Formula, System, Theory, Ca 4s weight in the excess-electron MO of the relaxed anion [%], Fraction of the excess-electron orbital not spanned by the occupied free-atom shells at the anion equilibrium geometry [%], rms radius of the added electron's orbital at the anion equilibrium geometry [Å]
gaseous Ca(allyl), name: (allyl)calcium, ωB97M-V//ωB97X-D3(BJ), 86, 10, 2.9
gaseous CaCl, name: calcium monochloride, ωB97M-V//ωB97X-D3(BJ), 86, 10, 2.8